An Au$_{i}$[0] center in AuInBi (space group P3m1, no. 156) (pure-element reservoirs, 36-atom supercell) was studied in MACE-MPA-0 (machine-learned potential), where its defect formation energy equals 0.52 eV. Within HSE06, a neutral Au-on-Y antisite in Y2Pt3AuAl4 (space group P-4m2) (30-atom cell, from the pure elements) (remark: doubtful: it includes the strain energy of another functional's geometry) is found to have a defect formation energy of 3.31 eV. Within rev-vdW-DF2, a v$_{Se}$[0] center (site 2 of 2) in MgCd$_5$Se$_2$Te$_4$ (space group P3m1, no. 156) (pure-element reservoirs, 36-atom supercell) (remark: doubtful: it includes the strain energy of another functional's geometry) is found to have a defect formation energy of 2.58 eV. A v$_{Tc}$[0] center in TcBr$_3$ (space group Pmmn, no. 59) (32-site supercell, μ_Br at the Br-rich limit) was studied in HSE06 (remark: doubtful: it includes the strain energy of another functional's geometry), where its defect formation energy equals 0.45 eV.